Computed values

gas-phase reaction [V(OMe)4]2 → 2 V(OMe)4 by a collision-limit estimate on r2SCAN-D4//PBE0-D3(BJ) (remark: not checked against measurements; a ground state's spin is unsure) → maximum possible log10 k∞ at 200 °C, k∞ in s⁻¹ 10.2, maximum possible log10 k∞ at 300 °C, k∞ in s⁻¹ 11.9, maximum possible log10 k∞ at 400 °C, k∞ in s⁻¹ 13.0
[Ni(NH<sub>2</sub>OH)(H<sub>2</sub>O)<sub>5</sub>]²⁺(aq) ⇌ [Ni(NH<sub>2</sub>O)(H<sub>2</sub>O)<sub>5</sub>]⁺(aq) + H⁺(aq), ligand, in any protonation state: hydroxylamine by ωB97M-V/SMD//B3LYP-D4 with no outer waters and a literature proton hydration energy (remark: this method missed its lab check; the method's mean absolute error on like measurements is 4.1 log units) → dissociation constant (pKa, 25 °C) 10.3, ΔG°_rxn(25 °C) 58.6 kJ mol⁻¹
Ag (Fm-3m), atomic Cl_ads on the (111) face, Cl adsorbed at a mid-terrace hcp site, coordinated to 3 terrace Ag atoms, on unreconstructed stepped (557) with 14.1 Å terraces and close-packed, square-microfacet A steps, one Cl every 8.6 Å along the step direction by DFT (PBEsol) (remark: not checked against measurements) → energy relative to the most stable terrace site 0.04 eV
bare (0001) face of ruthenium, reaction [C4H10O3P]H* + Hf(NEtMe)4 → [C4H10O3P]Hf(NEtMe)3* + HNEtMe (Hf(NEtMe)4 = tetrakis(ethylmethylamido)hafnium) at a full inhibitor layer of butylphosphonic acid (bound by BuPO3H2 → PC4H10O3* + ½ H2; 5.7 per nm²), less one molecule per cell,, lateral cell area: 1.57 nm² by optB88-vdW//r2SCAN+rVV10 (remark: not checked against measurements; a higher saddle may lie on the way; from a constrained structure, not a true saddle; the reference layer relaxed to a lower form) → transition-state energy referenced to the reactants at infinite separation 1.11 eV, activation barrier from the adsorbed state 2.06 eV
Si-I, interstitial O atom adjacent to an interstitial F atom, charge 0, spin 1/2, about Cs symmetry, nucleus: Si with 4 Si at 2.33 to 2.36 Å, 5.45 Å from the atom with the most spin by DD-PBE0 on HSE06 geometries (remark: this charge is never the stable one; the isotropic part lacks core polarization) → ²⁹Si isotropic hyperfine coupling constant -21.3 MHz, axial spin-dipolar term b of the ²⁹Si A-tensor (A∥ = a<sub>iso</sub> + 2b) -0.73 MHz
underdense amorphous InGaZnO<sub>4</sub> of density 5.24 g/cm³, O atom (bonded to 2 Ga and 1 Zn; 3.00 Å from the defect) at interstitial H (charge -1; as H on metal; nearest metals Ga at 1.6 Å, Ga at 2.5 Å, In at 2.7 Å, Ga at 3.2 Å and Ga at 3.8 Å) by LAK on r2SCAN geometries (remark: such values missed their lab check; a learned potential made the glass; usually not the lowest form at this charge) → NQCC C_Q for ¹⁷O 4.93 MHz
alpha-Al2O3 (R-3c), Rh on Al's site, neutral, averaged over directions by HSE06 (partly with r2SCAN force constants) + T-matrix and Boltzmann transport (remark: the same calculation in r2SCAN missed its lab check) → phonon thermal conductivity at room temperature and a defect density of 1 × 10¹⁷ cm⁻³ 37.3 W/m-K, lattice thermal conductivity κ<sub>L</sub> (300 K, 1e18 defects/cm³) 37.2 W/m-K, 300 K lattice thermal conductivity at a defect density of 1E19 cm-3 36.3 W/m-K, κ<sub>latt</sub>(300 K) at a defect concentration of 1×10²⁰ cm⁻³ 30.3 W/m-K, k<sub>L</sub> (300 K, defect conc. 1e21 cm⁻³) 16.6 W/m-K
the reaction CH3CHCHC* → CH2CHCHC* + H* on Al-terminated θ-CuAl2(001) by rev-vdW-DF2 (remark: this method missed its lab check) → reaction barrier measured from the adsorbed reactant 1.22 eV
HfO2 (Pca21), C on O's site, charge -1, spin 1/2, on the O site with 4 Hf at a mean 2.18 Å, about C1 symmetry, nucleus: Hf with 6 O at 2.09 to 2.31 Å and 1 C at 2.21 Å, 2.21 Å from the atom with the most spin by DD-PBE0 on HSE06 geometries (remark: the electron may be partly the host's own) → Voronoi spin population of the atom 0.041 electrons
Si-doped tetragonal HfO<sub>2</sub> (P42/nmc, 12.5% cation substitution) with dopants sequentially filling adjacent cation planes perpendicular to the a axis of the polar phase, variable-cell relaxation to zero stress, Hf<sub>28</sub>Si<sub>4</sub>O<sub>64</sub> supercell by r2SCAN+rVV10 (remark: this method missed its lab check; the tetragonal cell is distorted, and is tetragonal only on average) → energy above the polar orthorhombic phase (Pca2_1) -27.6 meV per formula unit
the MnP-type PtSi(010) / 7.5 Cl atoms per nm² / MnP-type PtSi(010) junction, listed from the bottom up, close-packed rows parallel by DFT (r2SCAN) (remark: this method missed its lab check; an idealized interface; the parted faces rebuild; a lower structure may exist) → work of separation W<sub>sep</sub> at the weakest plane 0.32 J/m2
gaseous W(iPr)F5⁻, doublet, anion of: pentafluoro(isopropyl)tungsten by ωB97X-D3(BJ) → Hirshfeld charge of the tungsten atom 0.68 e, Hirshfeld charge of the iPr ligand -0.34 e, lowest Hirshfeld (stockholder) charge at any one fluorine centre -0.33 e, most positive F net atomic charge by Hirshfeld partitioning -0.22 e, integrated spin density on the W atom (Hirshfeld partitioning) 0.80, Hirshfeld spin population on the isopropyl ligand 0.03
gas-phase electron-impact dissociative ionization e + ScOBr → ScBr⁺ + O + 2e by PBE0-D3(BJ)//ωB97X-D3(BJ) (remark: not checked against measurements) → thermodynamic energy threshold E<sub>thr</sub> at 0 K 13.41 eV
gas-phase dissociation Ge(CH2SiMe3)Cl3⁺ → GeCl3 + CH2SiMe3⁺ (rearranged) by ωB97M-V//ωB97X-D3(BJ) (remark: not checked against measurements) → dissociation energy at 0 K 0.21 eV
reaction Al(C2H5)2(Cp)* → Al(C2H5)2* + (Cp)* on Al-terminated γ-TiAl(110) by RPBE//rev-vdW-DF2 (remark: no saddle was found on the path; a reactant or product has no intact minimum; further bonds break past the saddle) → apparent barrier along the proposed path, referenced to the gas-phase reactant 0.46 eV
β-Si3N4(0001) with 6.0 OH and 6.0 NH per nm², etch step (*N)2(*NH)Si(OH) + HCl(g) → (*N)2SiCl(OH)···*NH2 (HCl adding across the Si-N back bond (to *NH)), 1.50 nm² cell by HSE06-D3(BJ)//r2SCAN+rVV10 with a ωB97M-V cluster correction (remark: not checked against measurements; the surface is metastable, as it has a lower form) → adsorption energy E<sub>ads</sub> before reaction (negative = exothermic) -0.31 eV